Simulation summary

rock-salt RbBr [Fm-3m] by PET-OMAD, Reuss's bound at 300 K, on a structure that the potential relaxed and DFT didn't → bulk elastic modulus 12 GPa [observed: bulk modulus 13 GPa (NaCl structure, 298 K, adiabatic)]